Calculated properties

formula; space group; case; functional; remark; electronic DOS in a window of about ±0.4 eV centered on the Fermi energy [states/eV per atom]
anticotunnite Mg2Si; -; arsenic substituting for silicon, substituted fraction x = 1/16; DFT (PBEsol); -; 0.212
hexagonal hafnium sulfide Hf2S; P63/mmc, hexagonal; -; optB88-vdW; -; 0.476
orthorhombic intermetallic Sr2Au3Bi; Fmmm, orthorhombic; -; DFT (PBEsol); -; 0.318
monoclinic yttrium palladium arsenide YPdAs2; C2/m, monoclinic; neutral vacancy on the arsenic sublattice (4-fold site), supercell size: 32 atoms; r2SCAN meta-GGA; doubtful: the cells may differ in a second way, such as a distortion that only some of them made, so their differences needn't come from the stated change; 0.585
V; Im-3m; Mg substituting for V, 1 in 32; r2SCAN meta-GGA; -; 1.474
hexagonal aluminum antimonide AlSb; P63/mmc, hexagonal; -; HSE06 hybrid DFT; -; 0.296
orthorhombic intermetallic Au3Zn13; Amm2, orthorhombic; neutral gold-on-zinc antisite defect (site 4 of 7), supercell size: 32 atoms; r2SCAN meta-GGA; doubtful; 0.248
tetragonal intermetallic HfPdCu; P4/nmm, tetragonal; neutral hydrogen at an interstitial site, supercell size: 24 atoms; r2SCAN+D3(BJ)-ATM; -; 0.278
MoPd9Ag2; P4/mmm; -; DFT (PBEsol); -; 1.000
tetragonal intermetallic NbPd5Ag2; I4/mmm, tetragonal; indium substituting for palladium (next to 4 Ag, 2 Nb and 6 Pd), substituted fraction x = 1/20; r2SCAN+D3(BJ)-ATM; -; 0.456
tetragonal intermetallic MgTiRh4Zn2; P4/mmm, tetragonal; neutral rhodium-on-magnesium antisite defect, supercell size: 32 atoms; r2SCAN+SOC; -; 0.491
hexagonal chromium tin oxide CrSnO2; P63/mmc, hexagonal; -; r2SCAN meta-GGA; doubtful; 0.126